With DFT (r2SCAN), we obtain for Sr2ZrAlO6 (Fm-3m) an electronic density of states near the Fermi level (within about 0.4 eV) of 0.474 states/eV per atom.